When PtSe$_{2}$ (platinum diselenide) (space group No. 166) is calculated with r²SCAN + spin-orbit coupling (remark: The undoped crystal's own electrons and holes change the coefficient by 10 μV/K or more up to 10¹⁹ per cm³ at 600 K and up to 10²⁰ at 900 K, and the second set's often at heavier doping and lower temperature too. Those values, of which some even have their sign reversed, hang on the gap, and on giving electrons and holes the same relaxation time. r2SCAN usually makes a gap too narrow. HSE06 gives these bands a gap of 0.76 eV), the intrinsic σ/τ at room temperature is 0.00083 ×10¹⁸ per Ω m s, the intrinsic σ/τ at 600 K is 0.21 ×10¹⁸ per Ω m s and the intrinsic σ/τ at 900 K is 1.6 ×10¹⁸ per Ω m s.
When RbZnBP2O8 (space group P-1) (at 600 K) is calculated with DFT (r2SCAN), the cubic anharmonic force as a percentage of the harmonic force at classical thermal displacements is 19, the percentage share of four-phonon interactions in the scattering of heat-conducting phonons is 28 and the tunnelling contribution as a percentage of thermal conductivity is 55.
When Sc$_{4}$Bi$_{3}$Te (space group No. 65) is calculated with PBEsol + spin-orbit coupling, the temperature coefficient of resistance (TCR) at room temperature is 0.36 % per K, the 77 K resistivity is 4.2 μΩ-cm, the lowest 8 nm nanowire resistivity among the three axes at room temperature is 41 μΩ-cm, the current-weighted MFP at room temperature is 9.4 nm, the Drude lifetime τ$_{D}$ at room temperature is 16 fs and the Wiedemann–Franz estimate of κ$_{e}$ at room temperature is 28 W/(m K).
When InSiTe$_{3}$ (space group No. 12) is calculated with r²SCAN and r²SCAN+rVV10, the static dielectric constant is 16.0.
We ran DFT (r2SCAN) on Na$_{3}$Y$_{3}$(BO$_{3}$)$_{4}$ (space group No. 186) and found that its static dielectric constant is 8.4.
We ran DFT (r2SCAN) on LaMn$_{2}$SiN (space group No. 63) and found that its one-dimensional r.m.s. amplitude of vibration of lanthanum atoms at 0 K is 0.033 Å, its one-dimensional r.m.s. amplitude of vibration of manganese atoms at 0 K is 0.041 Å, its one-dimensional r.m.s. amplitude of vibration of silicon atoms at 0 K is 0.049 Å and its one-dimensional r.m.s. amplitude of vibration of nitrogen atoms at 0 K is 0.059 Å.
We ran PBEsol + spin-orbit coupling on LaAu$_{2}$Si$_{2}$ (space group No. 139) and found that its free-carrier plasma frequency is 4.7 eV, its root-mean-square Fermi velocity is 0.76 ×10⁶ m/s, its logarithmic moment ω$_{ln}$ of the Eliashberg function is 12 meV, its Allen–Dynes root-mean-square phonon frequency ω$_{2}$ is 20 meV, its product λ⟨ω²⟩ of electron-phonon coupling strength and mean-square phonon energy is 130 meV² and its phonon energy at 50% of the integrated e-ph coupling strength λ is 9.2 meV.
When TmPdAs (space group No. 62) is calculated with r²SCAN + spin-orbit coupling (remark: The undoped crystal's own electrons and holes change the coefficient by 10 μV/K or more up to 10¹⁹ per cm³ at 300 K, up to 10²⁰ at 600 K and up to 10²⁰ at 900 K, and the second set's often at heavier doping and lower temperature too. Those values, of which some even have their sign reversed, hang on the gap, and on giving electrons and holes the same relaxation time. r2SCAN usually makes a gap too narrow. In the DFT code and without spin-orbit coupling, HSE06 gives these bands no gap), the equilibrium electron-hole pair density of the undoped crystal at room temperature is 6.3e+18 cm^-3, the equilibrium electron-hole pair density of the undoped crystal at 600 K is 3.1e+19 cm^-3 and the equilibrium electron-hole pair density of the undoped crystal at 900 K is 7.2e+19 cm^-3.
When Gd$_{2}$HfO$_{5}$ (space group No. 63) (for T = 600 K) is calculated with DFT (r2SCAN), the lattice thermal conductivity is 4.5 W/(m K), the isotope-pure lattice thermal conductivity (LTC) is 4.5 W/(m K), the κ$_{L}$ at 100 nm grain size is 3.4 W/(m K), the thermal diffusivity α (lattice only) is 1.8 mm²/s, the heat capacity at constant volume (C$_{v}$) is 2.43 MJ/(m³ K) and the heat-capacity-weighted relative anharmonic linewidth (% of phonon frequency) is 4.3.
We ran DFT (r2SCAN) on AgGa5S8 (space group P-42m) and found that its mean LO phonon frequency ω$_{LO}$ is 35 meV.
We ran DFT (r2SCAN) on CaIrO$_{4}$ (space group No. 4) and found that its vibrational contribution to the free energy at 50 K is 66 meV atom⁻¹, its vibrational contribution to the free energy at 100 K is 65 meV atom⁻¹, its vibrational contribution to the free energy at 200 K is 56 meV atom⁻¹, its vibrational contribution to the free energy at 298 K is 39 meV atom⁻¹, its vibrational contribution to the free energy at 600 K is -47 meV atom⁻¹ and its vibrational contribution to the free energy at 1000 K is -216 meV atom⁻¹.
When Cu$_{2}$SiSe$_{3}$ (space group No. 36) is calculated with r²SCAN + spin-orbit coupling (remark: The undoped crystal's own electrons and holes change the coefficient by 10 μV/K or more up to 10¹⁸ per cm³ at 900 K, and the second set's often at heavier doping and lower temperature too. Those values hang on the gap, and on giving electrons and holes the same relaxation time. r2SCAN usually makes a gap too narrow. HSE06 gives these bands a gap of 1.68 eV), the intrinsic S at T = 600 K (DOS scattering model) is -735 μV/K and the intrinsic S at T = 900 K (DOS scattering model) is -483 μV/K.
When Mg$_{14}$ZnNiO$_{16}$ (space group No. 47) is calculated with r²SCAN+U and HSE06, the static dielectric constant is 10.4.
When Mg$_{4}$P$_{6}$N$_{12}$Se (space group No. 217) is calculated with DFT (r2SCAN) (remark: signs depend on the cell's orientation), the SHG tensor component d$_{14}$ is 2.66 pm/V.
We ran hybrid DFT (HSE06) on LuYO$_{2}$(O$_{2}$) (space group No. 8) and found that its high-frequency dielectric constant ε$_{∞}$ is 3.67, its refractive index (RI) is 1.92, its refractive index anisotropy (Δn) is 0.138, its reflectance in the transparent region below the gap is 0.099 and its α$_{el}$ is 8.43 Å³ per formula unit.
We ran r²SCAN+rVV10 on Ba$_{2}$Te$_{3}$ (space group No. 2) (for T = 300 K) and found that its upper cut-off frequency enclosing 50% of the integrated spectral thermal conductivity κ(ω) for 100 nm grains is 34 cm-1 and its upper cut-off frequency enclosing 90% of the integrated spectral thermal conductivity κ(ω) for 100 nm grains is 83 cm-1.